Simulation summary

FeGa3 (P42/mnm), In substituting for Ga (3-fold site), 1 in 24 by LDA (remark: doubtful: it includes the strain energy of another functional's geometry) → energy of substitution 0.58 eV